HSE06 run on interstitial H near the interface of Al2O3 on cation-terminated In0.5Ga0.5As(001), 0.1 Å into the amorphous Al2O3 from interface 1, the upper cation-terminated (001) face of In0.5Ga0.5As against Al2O3, bonded to 1 O at charge +1, bonded to 1 O at charge -1 (remark: one site in one model; the H stays a proton, with its electrons on the stack's own atoms; this method missed its lab check) finished: isotropic 115In hyperfine splitting constant of the atom bearing the most spin density, in the 0 charge state = 6141.7 MHz
HSE06 run on indium on the phosphorus site near the Al₂O₃/indium-terminated InP(001) interface, 7.8 Å into the InP from interface 2, the lower cation-terminated (001) face of InP against Al2O3, at a site bonded to 4 In (remark: one site in one model; this method missed its lab check) finished: isotropic 115In hyperfine splitting constant of the atom bearing the most spin density, in the -1 charge state = -88.8 MHz